First-principles data

hexagonal EuMg2 (P63/mmc), (10-10)-oriented surface, 16.2 Å thick layer | DFT (r2SCAN) | E_surf: 0.66 J m⁻²
Mg2LaPd2 (I4/mmm), (100) surface, 6.2 Å film | PET-OMat-S (machine-learned potential) | E_surf: 0.90 J m⁻²
BaPd2SnSb (P21/m), (010) surface, 7.0 Å film | PET-OMat-S (machine-learned potential) | E_surf: 0.60 J m⁻²
cubic Ni6BSn2 (Fm-3m), (111)-oriented surface, 4.3 Å thick layer | MACE-MPA-0 (machine-learned potential) | E_surf: 1.23 J m⁻²
tetragonal Ir2FeTi3 (P4/mmm), (110)-oriented surface, 10.3 Å thick layer | hybrid DFT (HSE06) (remark: doubtful: it includes the strain energy of another functional's geometry) | E_surf: 2.64 J m⁻²
rhombohedral NiPd2Co2 (R3m), (11-20)-oriented surface, 7.8 Å thick layer | hybrid DFT (HSE06) (remark: doubtful: it includes the strain energy of another functional's geometry) | E_surf: 1.23 J m⁻²
orthorhombic AgCa2N (Cmcm), (001)-oriented surface, 14.6 Å thick layer | DFT-PBEsol | E_surf: 0.64 J m⁻²
Ga2AlP3 (C2), (100) surface, 5.8 Å film | PET-OMat-S (machine-learned potential) | E_surf: 0.87 J m⁻²
orthorhombic Mo6W3NbTa2 (Immm), (001)-oriented surface, 13.4 Å thick layer | DFT-PBEsol | E_surf: 3.21 J m⁻²
trigonal Y2Mg4Ca3 (P-3m1), (11-20)-oriented surface, 11.0 Å thick layer | PET-OMAD-S (machine-learned potential) | E_surf: 0.63 J m⁻²
Ni3ZnAl2 (P4/mmm), (110) surface, 6.1 Å film | DFT-PBEsol | E_surf: 1.77 J m⁻²
tetragonal AlCuSe2 (P42/m), (101)-oriented surface, 16.7 Å thick layer | r2SCAN+D3(BJ) | E_surf: 0.53 J m⁻²
trigonal AlIn5As6 (P31m), (10-10)-oriented surface, 19.1 Å thick layer | PET-OMat-S (machine-learned potential) | E_surf: 0.41 J m⁻²
tetragonal RbCl2 (I4/mmm), (100)-oriented surface, 6.7 Å thick layer | SevenNet-l3i5+D3(BJ) (machine-learned potential) | E_surf: 0.33 J m⁻²
tetragonal HfSb2 (I4/mcm), (101)-oriented surface, 6.8 Å thick layer | DFT (r2SCAN) | E_surf: 0.79 J m⁻²
tetragonal AgLiSO4 (I-4), (100)-oriented surface, 12.7 Å thick layer | DFT-PBEsol | E_surf: 0.30 J m⁻²
Y5Bi4S (I4/m), (001) surface, 12.3 Å film | hybrid DFT (HSE06) (remark: doubtful: it includes the strain energy of another functional's geometry) | E_surf: 0.45 J m⁻²
monoclinic BaC2 (C2/c), (010)-oriented surface, 7.1 Å thick layer | DFT-PBEsol (remark: doubtful: the cells may differ in a second way, such as a distortion that only some of them made, so their differences needn't come from the stated change) | E_surf: 0.67 J m⁻²
tetragonal In3Hf2Mg (P4/mmm), (110)-oriented surface, 8.8 Å thick layer | MACE-MPA-0 (machine-learned potential) | E_surf: 0.98 J m⁻²
monoclinic In3P2As (Cc), (010)-oriented surface, 12.6 Å thick layer | MACE-MPA-0 (machine-learned potential) | E_surf: 0.50 J m⁻²
orthorhombic Cu2AsSe2S (Cmc21), (010)-oriented surface, 11.0 Å thick layer | DFT (LDA) (remark: doubtful: it includes the strain energy of another functional's geometry) | E_surf: 0.31 J m⁻²
monoclinic PdBaO3 (C2/m), (010)-oriented surface, 8.4 Å thick layer | DFT (r2SCAN) | E_surf: 0.83 J m⁻²
LaNiRuGe2 (I-4m2), (100) surface, 10.2 Å film | SevenNet-l3i5 (machine-learned potential) | E_surf: 1.13 J m⁻²
rhombohedral InAgSeTe (R3m), (11-20)-oriented surface, 4.4 Å thick layer | MACE-MPA-0 (machine-learned potential) | E_surf: 0.14 J m⁻²
monoclinic Pt4La3Ge2 (C2/m), (010)-oriented surface, 4.3 Å thick layer | PET-OMat-S (machine-learned potential) | E_surf: 0.95 J m⁻²
In4AlP2Sb3 (Imm2), (010) surface, 6.6 Å film | r2SCAN+D3(BJ) (remark: doubtful: it includes the strain energy of another functional's geometry) | E_surf: 0.70 J m⁻²
monoclinic PtZr2Ge (P21/m), (010)-oriented surface, 7.8 Å thick layer | r2SCAN+SOC | E_surf: 1.85 J m⁻²
Ir2PdSi2 (P4/mbm), (100) surface, 10.5 Å film | r2SCAN+SOC | E_surf: 2.19 J m⁻²
tetragonal Co4Rh (I4/mmm), (001)-oriented surface, 8.7 Å thick layer | DFT-PBEsol | E_surf: 2.89 J m⁻²
orthorhombic PdCs2Sb2 (Cmcm), (010)-oriented surface, 22.6 Å thick layer | LAK (remark: doubtful: it includes the strain energy of another functional's geometry) | E_surf: 0.19 J m⁻²
tetragonal SnAg4La5 (P4/mmm), (101)-oriented surface, 14.6 Å thick layer | DFT-PBEsol | E_surf: 1.01 J m⁻²
orthorhombic TiSi (Cmcm), (010)-oriented surface, 4.7 Å thick layer | PET-OMat-S (machine-learned potential) | E_surf: 1.61 J m⁻²